Compound & Symmetry & Method & Remark & K$_0$ [GPa] \\
\hline
tetragonal TaPt & P4/mmm, tetragonal & HSE06 hybrid DFT & - & 269 \\
orthorhombic Ag$_2$GeTe$_3$ & Imm2, orthorhombic & PET-OMat-S (machine-learned potential) & - & 39 \\
RbScSbH & P3m1 & DFT (PBEsol) & - & 20 \\
orthorhombic Ta$_6$AgAu$_3$ & Amm2, orthorhombic & EAM (force field) & doubtful: it relaxed to a cell whose proportions differ from the given one's by over 8% & 153 \\
Sr3VO4 & P2/c & DFT (PBEsol) & - & 107 \\
tetragonal Ca$_3$SnS$_4$ & P4/mmm, tetragonal & DFT-LDA & - & 66 \\
monoclinic AuInSTe & Cc, monoclinic & MACE-MPA-0 (machine-learned potential) & - & 12 \\
tetragonal AgCuIn$_4$ & P4/mmm, tetragonal & MACE-MPA-0 (machine-learned potential) & - & 49 \\
SrCd4Se2S3 & Immm & PET-OMAD-S (machine-learned potential) & - & 66 \\
hexagonal LiCdSb & P6$_3$mc, hexagonal & PET-OMat-S (machine-learned potential) & - & 27 \\
cubic IrNiCuAl & F$\bar{4}$3m, cubic & SOGGA11 & - & 191 \\
tetragonal Ti$_2$WCu & P4/mmm, tetragonal & PET-OMat-S (machine-learned potential) & - & 143 \\